{"compound": "MgCdSn2P4", "space_group": "I-4", "system": "+1% biaxial strain in the (001) plane", "method": "GGA-PBEsol", "m_e* [m₀]": 0.08}
{"compound": "ordered AlP0.75As0.25", "space_group": "Cm", "method": "r2SCAN meta-GGA", "remark": "doubtful", "m_e* [m₀]": 0.32}
{"compound": "K3SbO3", "space_group": "I-43m", "method": "SevenNet-l3i5 (machine-learned potential)", "longitudinal wave velocity of the polycrystalline aggregate [km/s]": 3.606, "transverse acoustic velocity v_T in polycrystalline form [km/s]": 2.029, "Debye temperature derived from elastic moduli [K]": 237.9}
{"compound": "KCd4P3", "space_group": "R-3m", "method": "r2SCAN meta-GGA", "frequency of the lowest Γ-point optical mode (negative values denote imaginary frequencies) [cm-1]": 41.44}